{"formula": "hydroxylated monoclinic HfO2(-111) surface (2.3 terminal OH/nm², 2.3 bridging OH/nm²)", "case": "In atom (in C2H6In; bonded to 2 C, and to 2 O of the surface) of the adsorbed product of the step O-H* + InMe3 → O-InMe2* + CH4, surface coverage 0.76 nm⁻²", "xc": "PBEsol ΔSCF on r²SCAN+rVV10 geometries", "remark": "not checked against measurements; the product may have lower forms", "In 3d5/2 chemical shift with respect to In bonded to 3 C in trimethylindium (TMI) vapor [eV]": -0.98}
{"formula": "the reaction Ir(acac)(CO)2* → Ir(CH3C(O)CC(CH3)O)(CO)2* + H* on Ir(211) precovered with 7.7 O per nm²", "case": "1.82 nm² cell, acac: acetylacetonate", "xc": "optB88-vdW//rev-vdW-DF2", "remark": "the same calculation in rev-vdW-DF2 missed its lab check on clean surfaces' barriers", "saddle-point energy with respect to the gaseous reactant [eV]": -0.01, "ΔETS relative to the clean surface (gas-phase reference for both) [eV]": 3.11}
{"formula": "zinc-blende InP", "case": "C_i, charge q = 0, 2S = 2, n_def = 1×10²⁰ cm⁻³", "xc": "r²SCAN + T-matrix and Boltzmann transport", "remark": "this method missed its lab check; leaves out scattering by the defect's spin or reorientation; rough, as an atom is too loosely held to be harmonic", "lattice thermal conductivity κL at room temperature with the defect modeled as a massless force-constant perturbation [W/m-K]": 22.9}
{"formula": "Ru(acac)2(CO) adsorbed on Al/Ru-terminated RuAl(110)", "case": "acac: acetylacetonate", "xc": "rev-vdW-DF2", "shortest Ru(adsorbate)–Ru(surface) bond length [Å]": 2.43, "minimum bond length from adsorbed-species ruthenium to surface aluminum [Å]": 2.58, "minimum bond length from adsorbed-species carbon to surface ruthenium [Å]": 1.95, "minimum bond length from adsorbed-species oxygen to surface aluminum [Å]": 1.89, "minimum bond length from adsorbed-species oxygen to surface ruthenium [Å]": 2.14, "r_max(C–C), adsorbate-internal bonds [Å]": 1.51}
{"formula": "fluorinated α-Al2O3(0001), θ(F) = 10.2 nm⁻²", "case": "ligand transfer F* + GaCl3 → Cl* + GaFCl2, which hands Cl to a top Al atom (originally bonded to 2 O and 2 F), simulation cell with a 1.37 nm² cross-section parallel to the surface", "xc": "rev-vdW-DF2//r²SCAN+rVV10", "remark": "not checked against measurements; the starting site has a lower form", "ΔE_ads before reaction (negative if bound) [eV]": -0.90, "reaction energy from the separated reactants to the separated products [eV]": 0.55, "reaction energy from the separated reactants to the adsorbed products, before desorption [eV]": -0.56, "E_des of the gaseous product [eV]": 1.11}
{"formula": "a 5-atom Mn cluster on Pt(111)", "case": "unreacted with the surface", "xc": "r²SCAN+rVV10", "remark": "this method missed its lab check", "energy change on going from the flat-lying to the heaped or upright form [eV]": 1.79}
{"formula": "amorphous SiO2 with 4.1 Si-CH3 per nm²", "case": "one impact of a neutral 25 eV H atom, perpendicular incidence, aimed 0.1 Å off the highest Si atom, path 1.28 Å from H (1.7 Å above the top) and 1.40 Å from C (0.8 Å above the top), substrate at 0 K, depths from the host's highest atom, positive downward, negative above", "xc": "r²SCAN molecular dynamics", "remark": "the pseudopotentials make the closest collision's repulsion too low; one trajectory, not a mean; a learned potential made the glass", "projectile–nearest-atom separation at 5.8 fs [Å]": 0.87, "projectile–nearest-atom separation at 6.4 fs [Å]": 0.71, "projectile–nearest-atom separation at 7.5 fs [Å]": 1.15, "projectile–nearest-atom separation at 8.5 fs [Å]": 1.55, "projectile–nearest-atom separation at 10.5 fs [Å]": 2.43, "projectile–nearest-atom separation at 11.5 fs [Å]": 2.98}
{"formula": "4H-SiC(0001) slab whose top-layer Si atoms are each capped with a single H", "case": "etch step (*C)2SiH2 + H(g) → (*C)SiH2• + *CH (H• breaking the Si-C back bond, from the C side; once the site has reacted with 1 H2), computational cell spanning 0.98 nm² in the surface plane", "xc": "r²SCAN+rVV10", "remark": "not checked against measurements; on the hexagonally stacked one of this polytype's two terraces", "reaction energy at the most favourable site found (product relative to separated reactants) [eV]": -0.60}
{"formula": "crystalline GaAlAs2 (P-4m2) with 6.8×10²⁰ cm⁻³ of Zn impurities at 6.25% Ga-site occupancy", "case": "ordered alloy, neutral dopants in a periodic supercell, undoped r2SCAN lattice parameters, without SOC", "xc": "LAK on r²SCAN geometries", "remark": "the same calculation in HSE06 missed its lab check", "Burstein–Moss shift of the undoped host at the same hole concentration in the rigid-band approximation [eV]": 0.220, "Drude effective mass for an equal density of holes in the rigid bands of the undoped host [m₀]": 0.498, "ħω_p (unscreened, undoped host in the RBA, equal hole density) [eV]": 1.38}
{"formula": "CaF2(111)", "case": "reaction Ca* + 2 F* + C2H6(g) → Ca vacancy + CaF(C2H5)(g) + HF(g) at a top Ca atom (originally bonded to 7 F), 1.52 nm² cell", "xc": "r²SCAN+rVV10", "remark": "this method missed its lab check on which materials etch", "overall ΔE per removed atom [eV]": 9.46}
{"formula": "a-In-Zn-O (cation ratio In:Zn = 1:1)", "case": "In atom (bonded to 5 O and 1 H; to 6 O without the defect; 2.00 Å from the defect) at an O vacancy with one H 4.6 Å away (charge -1; as H on metal; the missing O was bonded to 3 In and 1 Zn; the metals nearest to the vacant site are In at 1.7 Å, In at 2.3 Å, In at 2.5 Å, In at 2.5 Å and Zn at 3.5 Å)", "xc": "r2SCAN", "remark": "not checked against measurements; a learned potential made the glass; it may ionize in a larger cell; metals trap two of the electrons, and in HSE06 such forms are almost never as stable as charge +1; without the cell's charged background, about 0.2 eV higher per unit of positive charge; with the core hole its sign may differ", "In 1s XPS binding energy shift (initial-state approximation) referenced to the mean of all In sites in the defect-free film [eV]": 0.25, "In 1s binding energy shift in the initial-state approximation, relative to the same atom without the defect [eV]": 0.21}
{"formula": "SiBr2I2 on Si-terminated ZrSi2(021) (cell axes c < a < b)", "xc": "r²SCAN+rVV10//rev-vdW-DF2", "remark": "the same calculation in rev-vdW-DF2 missed its lab check on binding energies; some starts fell apart, so it may be short-lived", "harmonic-oscillator adsorption free energy at 10 Pa, 200 °C [eV]": 0.59, "harmonic-oscillator adsorption free energy at 10 Pa, 300 °C [eV]": 0.86, "harmonic-oscillator adsorption free energy at 10 Pa, 400 °C [eV]": 1.12}
{"formula": "S on N's site with added H near the interface of Al2O3 on GaN(0001)", "case": "4.1 Å from the Al2O3/Ga-face GaN(0001) interface (interface 1), on the GaN side", "xc": "HSE06", "remark": "one site in one model; its depth differs with its charge; not checked against measurements", "Eb,H (positive if bound) w.r.t. interstitial H 5.1 Å into GaN at EF = EV(GaN) [eV]": 0.52, "hydrogen binding energy (> 0 if bound) relative to the interstitial 5.1 Å within GaN, EF at mid-gap of GaN [eV]": 0.52}
{"formula": "CO on Al/Ir-terminated IrAl(110) with 6.8 preadsorbed Al(CH3) per nm²", "case": "1.02 nm² of surface per periodic cell", "xc": "rev-vdW-DF2", "remark": "this method missed its lab check on clean surfaces", "binding energy to the surface (negative if bound) [eV]": -0.59, "shift in adsorption energy vs. the clean surface (positive if weaker) [eV]": 1.60}
{"formula": "amorphous SiBCN with 8 at.% H (Si28B24N54C8H10 model)", "case": "reaction B-C + CH3OH → B-OCH3 + H-C of one molecule with one B-C bond, at one 1.64 Å bond picked for a low transition state, with the attacked B bonded to 1 N and 2 C, and the leaving C to 2 B and 2 Si at angles of 91°, 117° and 121° to the bond, before the molecule comes", "xc": "r²SCAN+rVV10", "remark": "the glass is a bond-switching model", "net Bader charge of the boron atom under attack [e]": 1.93, "leaving C Bader charge [e]": -2.56}
{"formula": "decomposition of surface-bound CH2CHCC to surface-bound CHCHCC and hydrogen adatom on Rh(100)", "xc": "optB88-vdW//rev-vdW-DF2", "remark": "the same calculation in rev-vdW-DF2 missed its lab check", "ETS − EIS, with the adsorbed reactant as initial state [eV]": 0.47}